Tricarbonyl(2,3-dimethylbutadiene)ruthenium adsorbed on a full inhibitor layer of bis(dimethylamino)dimethylsilane (bound by SiMe2(NMe2)2 + H* → SiC4H12N* + C2H7N; 0.7 per nm²) on methyl-functionalized amorphous SiO<sub>2</sub> (model of SiOCH) with 2.8 Si-CH<sub>3</sub>/nm² and 1.4 OH/nm² (slab cell with a surface area of 1.45 nm²) was studied in ωB97M-V//r2SCAN+rVV10 (remark: not checked against measurements; one patch of a glass that a learned potential made; the slab may have a lower form), where its adsorption energy for molecular (undissociated) adsorption, negative if favorable equals -0.68 eV.
Within ωB97M-V//r2SCAN+rVV10, tetrakis(dimethylamido)zirconium adsorbed on a-Al<sub>2</sub>O<sub>3</sub> (7.2 OH/nm²) (slab cell with a surface area of 1.11 nm²) (remark: not checked against measurements; crowded by its periodic images; includes a surface proton's move; one patch of a glass that a learned potential made; the slab has a lower form) is found to have an adsorption energy for molecular (undissociated) adsorption, negative if favorable of -2.41 eV.
Within rev-vdW-DF2//r2SCAN+rVV10, H2O adsorbed on a full inhibitor layer of 2,2,6,6-tetramethyl-3,5-heptanedione (enol) (bound by Hthd → C11H19O2* + ½ H2; 1.3 per nm²) on clean Cu(111) (slab cell with a surface area of 1.48 nm²) (remark: r2SCAN+rVV10 missed its lab check on layers' densities and losses; includes a rearrangement of the surface) is found to have an adsorption energy for molecular (undissociated) adsorption, negative if favorable of -0.69 eV.
Ge2H6 adsorbed on silicon (100) surface, 2×1 dimer reconstruction, with one hydrogen atom on each dimer atom (slab cell with a surface area of 1.18 nm²) was studied in r2SCAN+rVV10 (remark: not checked against measurements), where its adsorption energy for molecular (undissociated) adsorption, negative if favorable equals -0.35 eV.
Within optB88-vdW//r2SCAN+rVV10, bis(ethylcyclopentadienyl)ruthenium adsorbed on a full inhibitor layer of iodoethane (bound by EtI → C2H4* + I* + ½ H2; 2.5 per nm²) on clean Ru(0001) (slab cell with a surface area of 1.57 nm²) (remark: not checked against measurements) is found to have an adsorption energy for molecular (undissociated) adsorption, negative if favorable of -1.05 eV.
H2 adsorbed on a full inhibitor layer of (dimethylamino)trimethylsilane (bound by SiMe3(NMe2) + H* → SiC3H9* + C2H7N; 3.4 per nm²) on a-TiO<sub>2</sub> (4.1 OH/nm²) (slab cell with a surface area of 1.46 nm²) was studied in HSE06-D3(BJ)//r2SCAN+rVV10 (remark: r2SCAN+rVV10 missed its lab check on layers' densities and losses; one patch of a glass that a learned potential made), where its adsorption energy for molecular (undissociated) adsorption, negative if favorable equals -0.11 eV.
(cyclopentadienyl)tris(dimethylamido)hafnium adsorbed on a full inhibitor layer of butanethiol (bound by BuSH + OH* → C4H9S* + H2O; 3.3 per nm²) on amorphous HfO2 with 6.7 OH per nm² (1.19 nm² cell) was studied in optB88-vdW//r2SCAN+rVV10 (remark: not checked against measurements; one patch of a glass that a learned potential made), where its adsorption energy for molecular (undissociated) adsorption, negative if favorable equals -1.08 eV.
H2O adsorbed on a full inhibitor layer of pyridine (bound by pyridine → C5H4N* + ½ H2; 4.7 per nm²) on clean W(110) (slab cell with a surface area of 1.48 nm²) was studied in optB88-vdW//r2SCAN+rVV10 (remark: r2SCAN+rVV10 missed its lab check on layers' densities and losses), where its adsorption energy for molecular (undissociated) adsorption, negative if favorable equals -0.21 eV.
Within r2SCAN+rVV10, bis(tert-butylimido)bis(dimethylamido)molybdenum adsorbed on a full inhibitor layer of acetylacetone (enol) (bound by Hacac → C5H7O2* + ½ H2; 3.4 per nm²), less one molecule per cell, on bare TiN(100) (1.78 nm² cell) (remark: not checked against measurements) is found to have an adsorption energy for molecular (undissociated) adsorption, negative if favorable of -0.84 eV.
Si2Cl6 adsorbed on amorphous Si3N4 with 4.3 NH2 and 4.3 NH per nm² (1.16 nm² cell) was studied in ωB97M-V//r2SCAN+rVV10 (remark: not checked against measurements; includes a surface proton's move; one patch of a glass that a learned potential made; the slab has a lower form), where its adsorption energy for molecular (undissociated) adsorption, negative if favorable equals -1.38 eV.
MoO2Cl2 adsorbed on a full inhibitor layer of 1-hexyne (bound by BuCCH → C6H9* + ½ H2; 5.9 per nm²) on clean Mo(110) (slab cell with a surface area of 1.54 nm²) was studied in r2SCAN+rVV10 (remark: not checked against measurements), where its adsorption energy for molecular (undissociated) adsorption, negative if favorable equals -0.46 eV.
Tricarbonyl(trimethylenemethane)ruthenium adsorbed on a full inhibitor layer of trimethoxy(propyl)silane (bound by Si(nPr)(OMe)3 + H* → SiC5H13O2* + CH4O; 1.6 per nm²) on a-Ta<sub>2</sub>O<sub>5</sub> (4.7 OH/nm²) (slab cell with a surface area of 1.27 nm²) was studied in optB88-vdW//r2SCAN+rVV10 (remark: not checked against measurements; one patch of a glass that a learned potential made; the slab has a lower form), where its adsorption energy for molecular (undissociated) adsorption, negative if favorable equals -0.89 eV.
MoO2Cl2 adsorbed on a full inhibitor layer of aniline (bound by aniline + OH* → C6H6N* + H2O; 4.3 per nm²) on a-InGaZnO<sub>4</sub> (6.9 OH/nm²) (slab cell with a surface area of 1.16 nm²) was studied in rev-vdW-DF2//r2SCAN+rVV10 (remark: not checked against measurements; one patch of a glass that a learned potential made; the slab has a lower form), where its adsorption energy for molecular (undissociated) adsorption, negative if favorable equals -0.50 eV.
Tetrakis(dimethylamido)hafnium adsorbed on a full inhibitor layer of bis(dimethylamino)dimethylsilane (bound by SiMe2(NMe2)2 → SiC4H12N* + C2H6N*; 1.3 per nm²), less one molecule per cell, on clean (001) surface of C54-TiSi<sub>2</sub> (slab cell with a surface area of 1.57 nm²) was studied in r2SCAN+rVV10 (remark: not checked against measurements; includes a rearrangement of the surface; the slab has a lower form), where its adsorption energy for molecular (undissociated) adsorption, negative if favorable equals -3.21 eV.
Within HSE06-D3(BJ)//r2SCAN+rVV10, butanethiol adsorbed on hydroxylated wurtzite ZnO(0001), with 5.6 bridging OH per nm² (1.08 nm² cell) (remark: not checked against measurements; includes a rearrangement of the surface; the polar slab has an unscreened field) is found to have an adsorption energy for molecular (undissociated) adsorption, negative if favorable of -0.90 eV.
Within HSE06-D3(BJ)//r2SCAN+rVV10, Mo(CO)6 adsorbed on amorphous Si2N2O with 1.7 NH2, 3.4 OH and 3.4 NH per nm² (1.18 nm² cell) (remark: not checked against measurements; one patch of a glass that a learned potential made; the slab has a lower form) is found to have an adsorption energy for molecular (undissociated) adsorption, negative if favorable of -0.70 eV.